Calculated properties

## PbRuF6 (P-1)
r²SCAN results
sizes of spin moments (with spin-orbit coupling, Ru): 1.17 μB
net spin moment (with spin-orbit coupling): 1.99 μB per formula unit

## KBiVBr6 (P-31c)
r2SCAN+U+rVV10 results
sizes of spin moments (with spin-orbit coupling, V): 2.59 μB
net spin moment (with spin-orbit coupling): 2.99 μB per formula unit

## YbPuO4 (R-3m)
r2SCAN+U results
sizes of spin moments (with spin-orbit coupling, Yb): 0.84 μB
sizes of spin moments (with spin-orbit coupling, Pu): 2.75 μB
sizes of spin moments (with spin-orbit coupling, O): 0.09 μB
net spin moment (with spin-orbit coupling): 1.98 μB per formula unit

## HfCrAl6 (P4/mmm)
r²SCAN results
sizes of spin moments (with spin-orbit coupling, Cr): 3.00 μB
net spin moment (with spin-orbit coupling): 2.93 μB per formula unit

## Ba2MnSnO6 (Fm-3m)
r2SCAN+U results
sizes of spin moments (with spin-orbit coupling, Mn): 2.66 μB

## Mn2FePt5 (Cmmm)
r²SCAN results
sizes of spin moments (with spin-orbit coupling, Mn): 4.01 μB
sizes of spin moments (with spin-orbit coupling, Fe): 3.45 μB
net spin moment (with spin-orbit coupling): 4.48 μB per formula unit

## Na4Ni3Sb2O10 (C2/m)
r2SCAN+U results
sizes of spin moments (with spin-orbit coupling, Ni): 1.68 μB

## Fe4NiPt5 (P4/mmm)
r²SCAN results
sizes of spin moments (with spin-orbit coupling, Fe): 3.28 μB
sizes of spin moments (with spin-orbit coupling, Ni): 0.95 μB
sizes of spin moments (with spin-orbit coupling, Pt): 0.39 μB
net spin moment (with spin-orbit coupling): 15.42 μB per formula unit

## MgVRhIr (P4mm)
r²SCAN results
sizes of spin moments (with spin-orbit coupling, V): 0.78 μB
net spin moment (with spin-orbit coupling): 0.85 μB per formula unit

## Pt3CrO8 (P63mc)
r²SCAN results
sizes of spin moments (with spin-orbit coupling, Cr): 2.03 μB
net spin moment (with spin-orbit coupling): 2.03 μB per formula unit

## CsScUSe5 (Cmcm)
r2SCAN+rVV10 results
sizes of spin moments (with spin-orbit coupling, U): 1.83 μB

## MnPt9Cu2 (P4/mmm)
r²SCAN results
sizes of spin moments (with spin-orbit coupling, Mn): 4.05 μB

## Sr2Cu2TeO6Br2 (P21/c)
r2SCAN+U results
sizes of spin moments (with spin-orbit coupling, Cu): 0.67 μB

## Ti2Pd2Sn (Cmcm)
r²SCAN results
sizes of spin moments (with spin-orbit coupling, Ti): 0.82 μB
net spin moment (with spin-orbit coupling): 2.08 μB per formula unit

## CrNi12Pt3 (P4/mmm)
r²SCAN results
sizes of spin moments (with spin-orbit coupling, Cr): 2.79 μB
sizes of spin moments (with spin-orbit coupling, Pt): 0.35 μB
net spin moment (with spin-orbit coupling): 9.22 μB per formula unit

## Ni3PtCu (C2/m)
r²SCAN results
sizes of spin moments (with spin-orbit coupling, Ni): 0.71 μB
sizes of spin moments (with spin-orbit coupling, Pt): 0.25 μB
net spin moment (with spin-orbit coupling): 2.19 μB per formula unit

## BaCrSn2F8 (P-1)
r2SCAN+U+rVV10 results
sizes of spin moments (with spin-orbit coupling, Cr): 2.97 μB

## FeNbTe4 (Pmn21)
r2SCAN+rVV10 results
sizes of spin moments (with spin-orbit coupling, Nb): 0.29 μB
net spin moment (with spin-orbit coupling): 1.11 μB per formula unit

## TlBiCuCl6 (C2)
r2SCAN+rVV10 results
sizes of spin moments (with spin-orbit coupling, Cu): 0.57 μB

## TiNi14Sn (P4/mmm)
r²SCAN results
sizes of spin moments (with spin-orbit coupling, Ti): 0.21 μB
net spin moment (with spin-orbit coupling): 6.80 μB per formula unit

## Na2ThNpN4 (P2/m)
r²SCAN results
sizes of spin moments (with spin-orbit coupling, Np): 1.02 μB

## NaTl2NpCl6 (C2/m)
r2SCAN+U results
sizes of spin moments (with spin-orbit coupling, Np): 3.57 μB
net spin moment (with spin-orbit coupling): 3.88 μB per formula unit

## Hf3Fe8Sn (R3m)
r²SCAN results
sizes of spin moments (with spin-orbit coupling, Hf): 0.57 μB
sizes of spin moments (with spin-orbit coupling, Fe): 2.49 μB
net spin moment (with spin-orbit coupling): 16.01 μB per formula unit

## Hf2Ti4In2C (Immm)
r²SCAN results
sizes of spin moments (with spin-orbit coupling, Ti): 0.34 μB